When the Ru(acac)2(CO)2* → Ru(acac)(CO)2* + acac* step on Ru(10-15) with 5.9 NH per 100 Å² preadsorbed (1.69 nm² cell, acac: acetylacetonate) is calculated with rev-vdW-DF2 (remark: the layer rearranges into a higher form than its reference, and a lower one may exist; the search may have missed a lower arrangement of the layer; DFT didn't follow the whole path), the Ru-O distance in the transition state (breaking bond) is 2.09 Å, the magnitude of the transition state's imaginary frequency (rigid slab) is 115 cm-1, the net Bader charge on the adsorbate in the transition state is -1.05 e and the zero-point correction to the forward barrier is -0.09 eV.